{"compound": "BH2OH(a) → BH2(a) + OH(a) on the molybdenum (111) surface", "method": "optB88-vdW//rev-vdW-DF2", "remark": "not checked against measurements", "reaction energy with each species adsorbed separately [eV]": -0.45}
{"compound": "the reaction CCHCH(O)CHCHC* → CCHCHC(O)CHC* + H* on Ru(10-15)", "method": "rev-vdW-DF2", "remark": "not checked against measurements", "reaction energy with each species adsorbed separately [eV]": -0.71}
{"compound": "hydroxylated MgO(111), 13.1 bridging OH/nm²", "system": "reaction O-H* + O-Mg(C5H5)* → (O)2Mg* + CpH (later ligand exchange; following O-H* + MgCp2 → O-Mg(C5H5)* + CpH; the grafted Mg is bonded to one O and two OH of the surface), surface supercell of 0.91 nm²", "method": "rev-vdW-DF2//r2SCAN+rVV10", "remark": "not checked against measurements", "reaction energy with products at infinite separation [eV]": 2.37}
{"compound": "Si(110) surface with all other surface sites capped by H", "system": "reaction I* + H* → HI(g) (recombinative desorption) at two bonded surface atoms (Si-I and Si-H), surface supercell of 1.25 nm²", "method": "RPBE//r2SCAN+rVV10", "remark": "not checked against measurements; other bonds change too", "reaction energy with products at infinite separation [eV]": 2.57, "energy change of reaction up to the adsorbed products [eV]": 2.34, "energy required to desorb the gaseous product [eV]": 0.23}
{"compound": "the reaction HI* → H* + I* on Si-terminated PtSi(011) (axes b < a < c)", "method": "optB88-vdW//rev-vdW-DF2", "remark": "not checked against measurements", "reaction energy with each species adsorbed separately [eV]": -1.94}
{"compound": "reaction cyclo[C(CHC)CHCHCHCH]* → CHCHCHC(CH)CHC* on Rh(111) precovered with 3.0 I per nm²", "system": "A = 1.01 nm²", "method": "optB88-vdW//rev-vdW-DF2", "remark": "not checked against measurements", "reaction energy with each species adsorbed separately [eV]": 0.95}
{"compound": "reaction MeCpH* → (MeCp)* + H* on Ir(111)", "system": "MeCpH: 1-methylcyclopentadiene", "method": "RPBE//rev-vdW-DF2", "remark": "not checked against measurements", "reaction energy with each species adsorbed separately [eV]": -0.28}
{"compound": "amorphous SiO2 with 4.1 OH/nm²", "system": "reaction [C2H3O2]* + Hf(NO3)4 → NO3* + [C2H3O2]Hf(NO3)3 at a full inhibitor layer of acetic acid (bound by AcOH + OH* → C2H3O2* + H2O; 3.4 per nm²), supercell area of 1.45 nm²", "method": "r2SCAN+rVV10", "remark": "not checked against measurements; one patch of a glass that a learned potential made; the slab has a lower form", "ΔE, separated reactants → adsorbed products [eV]": -0.93, "ΔE_rxn (separated reactants → separated products) [eV]": 0.27}
{"compound": "surface reaction SiF3CH3(ads) → SiF2CH3(ads) + F(ads) on C49-TiSi2(021) with Si termination (lattice parameters a < c < b)", "method": "r2SCAN+rVV10//rev-vdW-DF2", "remark": "not checked against measurements", "reaction energy with each species adsorbed separately [eV]": -0.37}
{"compound": "amorphous Si3N4 with surface densities of 4.3 NH2 and 4.3 NH per nm²", "system": "reaction [CH3O3S]* + Hf(NMe2)4 → NMe2* + [CH3O3S]Hf(NMe2)3 (Hf(NMe2)4 = tetrakis(dimethylamido)hafnium) at a full inhibitor layer of methanesulfonic acid (bound by MeSO3H + NH2* → CH3SO3* + NH3; 3.4 per nm²), less one molecule per cell,, supercell area of 1.16 nm²", "method": "ωB97M-V//r2SCAN+rVV10", "remark": "not checked against measurements; its edge-sharing tetrahedra may be unusually reactive; one patch of a glass that a learned potential made; the slab has a lower form", "ΔE, separated reactants → adsorbed products [eV]": -1.77}
{"compound": "formation of W(N(CH3)2)* and (CH3)3CN* from the adsorbed W((CH3)3CN)(N(CH3)2) complex on W(110)", "method": "r2SCAN+rVV10//rev-vdW-DF2", "remark": "this method puts whole depositions too far uphill", "reaction energy with each species adsorbed separately [eV]": 0.09}
{"compound": "the reaction CH2C(O)CHN(CH2)CH2O* → CH2N(CH2)CHC(CH2)O* + O* on Cu(111)", "method": "rev-vdW-DF2", "remark": "not checked against measurements", "reaction energy with each species adsorbed separately [eV]": 0.51}
{"compound": "the reaction Ti(NH3)Cl3* → Ti(HCl)(NH2)Cl2* on N/Ti-terminated TiN(100)", "method": "optB88-vdW//rev-vdW-DF2", "remark": "this method puts whole depositions too far uphill", "reaction energy with each species adsorbed separately [eV]": 1.32}
{"compound": "decomposition of adsorbed SiH2N(C(CH3)(NCH3))(CH3) to adsorbed SiHN(C(CH3)(NCH3))(CH3) and adsorbed H over the Ni/Si-terminated (111) surface of NiSi", "method": "r2SCAN+rVV10//rev-vdW-DF2", "remark": "not checked against measurements; the surface itself rearranges", "reaction energy with each species adsorbed separately [eV]": -0.41}
{"compound": "amorphous HfO2 with 6.7 OH/nm²", "system": "reaction O-H* + Hf(NEtMe)4 → O-Hf(NEtMe)3* + HNEtMe (Hf(NEtMe)4 = tetrakis(ethylmethylamido)hafnium) at a full inhibitor layer of acetylacetone (enol) (bound by Hacac + OH* → C5H7O2* + H2O; 3.3 per nm²), supercell area of 1.19 nm²", "method": "HSE06-D3(BJ)//r2SCAN+rVV10", "remark": "not checked against measurements; a surface atom is drawn up, over an unknown barrier; one patch of a glass that a learned potential made", "ΔE, separated reactants → adsorbed products [eV]": 0.50, "ΔE_rxn (separated reactants → separated products) [eV]": 0.64}
{"compound": "SiCl2I(ads) → SiCl2(ads) + I(ads) on Si-terminated tetragonal MoSi2(112)", "method": "RPBE//rev-vdW-DF2", "remark": "not checked against measurements", "reaction energy with each species adsorbed separately [eV]": -0.26}